formula & symmetry & system & theory & remark & result \\
\hline
amorphous In-Ga mixed oxide with a molar In-to-Ga ratio of 1:2 & - & O atom (neighbours Ga at 1.83 Å (which has 4 O), Ga at 1.85 Å (4 O), In at 2.53 Å (6 O); 2.79 Å from the defect) at an O vacancy (charge +2; the missing O was bonded to 1 In and 3 Ga; nearest metals Ga at 1.8 Å, Ga at 2.3 Å, In at 2.8 Å, Ga at 3.2 Å and Ga at 3.5 Å) & r²SCAN with half a core hole & such values missed their lab check; a learned potential made the glass & shift of the onset of the O K-edge absorption (relative to the same atom without the defect) -0.20 eV; shift of the centroid of the O K-edge absorption (relative to the same atom without the defect) -0.03 eV \\
antiparallel bilayer of H-WTe2 on HfS2 in AbC AcA stacking & - & site letters run upward, cations lowercase and anions uppercase, layers constrained to equal in-plane lattice constants & optB86b-vdW & not checked against measurements; rough, as the gap is nearly or fully closed & valence band maximum relative to the vacuum above -4.910 eV; conduction band minimum relative to the vacuum above -4.927 eV \\
amorphous Ga-Zn oxide (Ga:Zn = 1:5) & - & O atom (bonded to 4 Zn; 3.20 Å from the defect) at an O vacancy holding two H (charge +2; as one H on metal and a hydroxyl; the missing O was bonded to 4 Zn; nearest metals Zn at 1.9 Å, Zn at 1.9 Å, Zn at 2.3 Å, Zn at 2.9 Å and Zn at 3.1 Å) & r2SCAN & such values missed their lab check; a learned potential made the glass & quadrupole coupling C_Q of ¹⁷O 2.04 MHz; field-gradient asymmetry η 0.29 \\
Sb at the Σ19 (116)[1-10] symmetric tilt grain boundary in bcc Mo & - & one solute atom per 0.61 nm² & PBEsol & only its sign in r2SCAN was checked against measurements & Rice-Wang change in the work of separation per solute atom (negative if embrittling) (solute at its most stable site on either fracture surface) -2.09 eV \\
bare, unpassivated (100) TiN & - & N atom (in C4H12HfN2; bonded to 2 C and Hf) of the adsorbed product of the step Hf(NMe2)3* → Hf(NMe2)2* + NMe2* (earlier: Hf(NMe2)4 dissociates at its bond to NMe2), at a coverage of 0.86/nm² & r²SCAN on r²SCAN+rVV10 geometries & the program warned about the relaxation's electronic state; the product may have lower forms; the hole is probably overscreened in this small cell & Bader charge of N (with the core hole, counting its charge) -1.21 e; adsorbate's gain of Bader electrons with the core hole (which overstates the charge transfer) 0.78 \\
elemental ruthenium & P6$_3$/mmc, #194 & (0001) cleavage through a layer of substitutional Ta on Ru sites, 5.26 Ta atoms/nm² (1 per 3 primitive surface cells), charge-neutral supercell, cleaved between atomic layers 2.13 Å apart & r2SCAN & - & rigid separation energy (at a rigid opening of 0.25 Å) 0.449 J/m²; rigid separation energy (at a rigid opening of 0.45 Å) 1.140 J/m²; rigid separation energy (at a rigid opening of 0.56 Å) 1.556 J/m²; rigid separation energy (at a rigid opening of 0.65 Å) 1.897 J/m²; rigid separation energy (at a rigid opening of 0.9 Å) 2.792 J/m²; rigid separation energy (at a rigid opening of 1.4 Å) 4.153 J/m² \\
BN & F-43m & Be on B's site next to C on N's site, charge -1, spin 1/2, about C3v symmetry, nucleus: B with 4 N at 1.53 to 1.58 Å, 4.08 Å from the atom with the most spin, mean of 3 alike & r²SCAN on HSE06 geometries & in a test radical the isotropic part was over 25% off the all-electron value & isotropic ¹¹B hyperfine coupling a 3.83 MHz; axial ¹¹B hyperfine coupling b (A∥ = a + 2b) 1.01 MHz \\
a-InGaZnO (In:Ga:Zn = 1:1:2) & - & H atom (neighbours Ga at 1.69 Å (which has 3 O), Zn at 1.85 Å (3 O), Zn at 1.92 Å (3 O); nearest O at 2.55 and 2.73 Å) at an O vacancy with one H 3.4 Å away (charge 0; as H on metal; the missing O was bonded to 1 Ga and 3 Zn; the metals nearest to the vacant site are Zn at 1.8 Å, Ga at 1.8 Å, Zn at 2.9 Å, Zn at 3.4 Å and Zn at 3.4 Å) & r2SCAN & not checked against measurements; a learned potential made the glass; this form is never the stable one in HSE06 & isotropic ¹H hyperfine coupling 3.8 MHz; principal ¹H hyperfine value (smallest in size) 2.5 MHz; principal ¹H hyperfine value (middle in size) 2.9 MHz; principal ¹H hyperfine value (largest in size) 6.0 MHz \\
α-cristobalite SiO$_2$(101) slab with single (Q3) silanols at a coverage of 4.9 nm⁻² & - & O atom (bonded to C and Zr; one of 4 alike) of intact adsorbed Zr(OiPr)4, at a coverage of 0.61/nm² & HSE06 ΔSCF on r²SCAN+rVV10 geometries & its lab check passed, but had no case like this; at best metastable, as a reacted form is lower & core-level O 1s binding energy (from the vacuum level of the adsorbate-free surface, calibrated to one measured line) 536.11 eV; core-level O 1s binding-energy shift (relative to the substrate's own line) -1.84 eV \\
bixbyite diindium trioxide & Ia$\bar{3}$, #206 & tungsten-zinc pair (W$_{\mathrm{In}}$–Zn$_{\mathrm{In}}$), lowest-energy configuration for each charge state & r2SCAN & not checked against measurements & lowest principal value of the elastic dipole (positive if it expands the crystal) (charge +2, Fermi level at the valence band top) -6.4 eV; middle principal value of the elastic dipole (positive if it expands the crystal) (charge +2, Fermi level at the valence band top) -4.4 eV; highest principal value of the elastic dipole (positive if it expands the crystal) (charge +2, Fermi level at the valence band top) -2.0 eV \\
β-gallium sesquioxide & - & beryllium-indium pair (Be$_{\mathrm{Ga}}$–In$_{\mathrm{Ga}}$), charge +1, spin 1, on the Ga site with 4 O at a mean 1.84 Å and the Ga site with 6 O at a mean 2.00 Å, about C1 symmetry, nucleus: Be with 4 O at 1.60 to 1.76 Å, part of the defect, 1.76 Å from the atom with the most spin & HSE06 & - & principal ⁹Be hyperfine value (smallest in size) 2.18 MHz; principal ⁹Be hyperfine value (middle in size) 2.70 MHz; principal ⁹Be hyperfine value (largest in size) 4.34 MHz \\
a-InGaZnO (In:Ga:Zn = 5:1:6) & - & In atom (neighbours O at 2.04, 2.05, 2.06 and 2.07 Å; nearest metal Zn at 3.10 Å; 4.34 Å from the defect) at an O vacancy with one H 2.7 Å away (charge 0; as H on metal; the missing O was bonded to 1 In and 3 Zn; the metals nearest to the vacant site are Zn at 1.9 Å, Zn at 2.0 Å, In at 2.2 Å, Zn at 2.2 Å and Zn at 3.1 Å) & HSE06 on r²SCAN geometries & not checked against measurements; a learned potential made the glass; it may ionize in a larger cell; this method's Ga and In couplings were 30 to 70% too small in two measured radicals; the isotropic part lacks core polarization; this form is never the stable one in HSE06 & isotropic ¹¹⁵In hyperfine coupling 258 MHz; principal ¹¹⁵In hyperfine value (smallest in size) 254 MHz; principal ¹¹⁵In hyperfine value (middle in size) 254 MHz; principal ¹¹⁵In hyperfine value (largest in size) 265 MHz \\
ferroelectric orthorhombic hafnium(IV) oxide & - & magnesium-magnesium pair (Mg$_{\mathrm{Hf}}$–Mg$_{\mathrm{Hf}}$), charge -1, spin 1/2, about C1 symmetry, nucleus: Mg with 7 O at 1.95 to 2.35 Å, part of the defect, 2.06 Å from the atom with the most spin & PBEsol on HSE06 geometries & this charge is never the stable one; the electron may be partly the host's own; the sign means little, as η is near 1 & quadrupole coupling eQVzz/h of ²⁵Mg 5.81 MHz \\
SiHCl2 adsorbed on Si-terminated tetragonal MoSi2(112) precovered with 3.6 (Cp) per nm² & - & slab area 1.65 × 10⁻¹⁴ cm² per cell & rev-vdW-DF2 & this method missed its lab check on clean surfaces; the layer rearranges into a higher form than its reference, and a lower one may exist; the search may have missed a lower arrangement of the layer & formation energy (against HCl(g), SiH4(g) and H2(g)) -1.55 eV \\
hydroxylated anatase TiO2(001), with 4.7 terminal OH per nm² & - & C atom (in C2H4O; bonded to H, O and C, and to O of the surface) of reacted MeCHO (turned into C2H5O2 (with OH from the slab, on Ti)), coverage 0.78 per nm² & PBEsol ΔSCF on r²SCAN+rVV10 geometries & the real surface's full reconstruction is left out; other products may be lower & core-level C 1s binding energy (from the vacuum level of the adsorbate-free surface, calibrated to one measured line) 293.07 eV \\
monoclinic zirconium(IV) oxide & - & carbon-niobium pair (C$_{\mathrm{O}}$–Nb$_{\mathrm{Zr}}$), charge 0, spin 1/2, on the O site with 4 Zr at a mean 2.21 Å, about C1 symmetry, nucleus: O with 3 Zr at 2.14 to 2.27 Å and 1 Nb at 2.33 Å, 2.63 Å from the atom with the most spin & r²SCAN on HSE06 geometries & this charge is never the stable one; in a test radical the isotropic part was over 25% off the all-electron value & isotropic ¹⁷O hyperfine coupling a -17.3 MHz; axial ¹⁷O hyperfine coupling b (A∥ = a + 2b) -5.08 MHz \\